Computed values

Calculations on dissociative electron ionisation of an isolated SiH2ClI molecule into SiH2Cl⁺, atomic iodine and 2 outgoing electrons with PBE0-D3(BJ)//ωB97X-D3(BJ) (remark: not checked against measurements) yield a thermochemical onset at 0 K of 11.11 eV.

Calculations on F occupying the oxygen site in amorphous 1:1:4 In-Ga-Zn oxide (at an O site originally bonded to Ga at 1.84 Å, Zn at 1.99 Å, In at 2.18 Å, Zn at 2.25 Å) with r²SCAN (remark: a learned potential made the glass; not checked against measurements; one site in one model; in a larger cell the conduction band may take its electrons) yield a (+/-) thermodynamic transition level below the conduction band edge of -0.48 eV.

With LAK on r²SCAN geometries, we obtain for a metal with a share of the trapped electrons at an O vacancy (charge 0) in indium gallium oxide (amorphous, 1 In per 5 Ga) (remark: such values missed their lab check; a learned potential made the glass; some sites include a lasting rearrangement of the glass) a magnitude of the ⁷¹Ga quadrupole coupling constant C_Q, averaged over 12 sites where the metal is Ga of 23.4 MHz, a smallest magnitude of the ⁷¹Ga quadrupole coupling constant C_Q over 12 sites where the metal is Ga of 9.6 MHz, an upper end of the range of unsigned ⁷¹Ga quadrupole couplings C_Q at 12 such gallium sites of 35.6 MHz, a site-to-site variation (1σ) in the magnitude of the ⁷¹Ga nuclear quadrupole coupling constant C_Q among 12 gallium sites of 8.2 MHz, a size of the quadrupole coupling C_Q of ⁷¹Ga (mean over the 8 sites where it's bonded to 3 O) of 24.3 MHz and a size of the quadrupole coupling C_Q of ⁷¹Ga (mean over the 4 sites where it's bonded to 4 O) of 21.7 MHz.

Calculations on a C atom (bonded to 3 H and N, and to Rh of the surface) of intact adsorbed Ta(NMe2)5 on clean Rh(111) (coverage 1.01 per nm²) with r²SCAN ΔSCF on r²SCAN+rVV10 geometries (remark: not checked against measurements; at best metastable, as a reacted form is lower) yield a C 1s binding energy shift relative to C bonded to 3 H and N in gas-phase Ta(NMe2)5, with the work function of the adsorbate-free surface added of -0.55 eV, an initial-state part of the C 1s shift (relative to C bonded to 3 H and N in gaseous Ta(NMe2)5, after adding the adsorbate-free surface's work function) of 2.17 eV and a final-state (screening) part of the C 1s shift (relative to C bonded to 3 H and N in gaseous Ta(NMe2)5, after adding the adsorbate-free surface's work function) of -2.72 eV.

With RPBE//rev-vdW-DF2, we obtain for *CHCCHC → *CCHCC + *H over Ir(211) (remark: not checked against measurements) a reaction energy with each species adsorbed separately of 0.18 eV.

Calculations on the reaction [CHO2]* + HfCp(NMe2)3 → NMe2* + [CHO2]Hf(C5H5)(NMe2)2* (HfCp(NMe2)3 = (cyclopentadienyl)tris(dimethylamido)hafnium) at a full inhibitor layer of HCOOH (bound by HCOOH → CHO2* + ½ H2; 7.6 per nm²), less one molecule per cell, on clean Ru(0001) (1.57 nm² cell) with optB88-vdW//r²SCAN+rVV10 (remark: not checked against measurements) yield a transition-state energy relative to the separated reactants of 1.34 eV, an activation barrier from the adsorbed state of 2.54 eV and an E(adsorbed products) − E(separated reactants) of -0.70 eV.

With DD-r²SCAN, we obtain for a native oxygen interstitial (O(i)) in C-type yttrium sesquioxide (in its lowest form at each charge) (remark: the supercell may bias an open shell's anisotropy; not checked against measurements) a lowest diagonal component of the elastic dipole tensor in its principal axes, for charge state +1 and a Fermi level at the valence band edge (positive if it swells the crystal) of 4.2 eV, an intermediate principal value of the force dipole tensor (elastic dipole, positive for dilation of the crystal) in the +1 charge state, EF at the valence band top of 7.7 eV and a largest elastic dipole eigenvalue at charge +1, Fermi energy at the valence-band maximum (positive if the lattice expands) of 13.3 eV.

With r²SCAN, we obtain for an O atom (bonded to 4 Ga; 3.49 Å from the defect) at interstitial H (charge -1; as a hydroxyl; nearest metals Ga at 2.0 Å, Ga at 2.5 Å, Ga at 2.5 Å, Ga at 3.1 Å and Ga at 3.7 Å) in amorphous Ga2O3 (remark: such values missed their lab check; a learned potential made the glass; metals trap two of the electrons, and in HSE06 such forms are almost never as stable as charge +1; the sign means little, as η is near 1) a ¹⁷O quadrupole coupling constant (C_Q) of -3.05 MHz and an asymmetry parameter of the nuclear quadrupole interaction of 0.93.

Calculations on interstitial F in a non-crystalline In-Ga-Zn mixed oxide (In:Ga:Zn = 4:2:3 by moles of metal) (at a site where it rests at charge -1 as a fluoride ion, with F bonded to Zn at 2.03 Å, In at 2.16 Å, In at 2.30 Å, Fermi level at the conduction band minimum, against ½F2) with HISS (remark: a learned potential made the glass; not checked against measurements; one site in one model) yield a defect formation energy, q = -1 of -4.43 eV.

With HSE06 on r²SCAN geometries, we obtain for an O atom (bonded to 2 Ga and 1 Zn; 2.88 Å from the defect) at interstitial H (charge +1; as a hydroxyl; nearest metals Ga at 2.3 Å, Ga at 2.7 Å, In at 2.8 Å, Zn at 2.9 Å and In at 3.0 Å) in non-crystalline InGaZnO4 formed by cooling at 3 kelvin per picosecond (remark: such values missed their lab check; a learned potential made the glass; includes a lasting rearrangement of the glass; the sign means little, as η is near 1) a ¹⁷O quadrupole coupling constant (C_Q) of 6.19 MHz.

With r²SCAN+rVV10, we obtain for the etch step Cl(g) → Cl (on its neighbour Si), with none of the surface's bonds parted (the first reaction of Cl• near the Si-Si back bond of (*Si)2SiCl2; once the site has reacted with 1 HCl) on (2×1) Si(100) with H on every dimer atom, one each (1.18 nm² cell) (remark: this method missed its lab check on barriers; a barrierless path may exist; a structure isn't fully relaxed; another bond may react more easily; its electronic state is in doubt; semilocal DFT tends to lower or remove radicals' barriers; the etchant has already bound at the start; the saddle covers only part of the step; the saddle may be that of another motion) an activation barrier in the reverse direction of 0.15 eV.

Calculations on B2H6 on the pristine bixbyite In2O3 (111) surface (coverage 0.56 per nm², reacted: split into 2 × BH2 (on O) and H2 (unbound), 4 B-H bonds opened and 1 H-H bond formed) with rev-vdW-DF2//r²SCAN+rVV10 (remark: not checked against measurements; electrons probably enter the slab's conduction band, so it's sensitive to the cell and method; other products may be lower) yield a reactive adsorption energy relative to the gas-phase molecule (negative = exothermic) of -2.47 eV.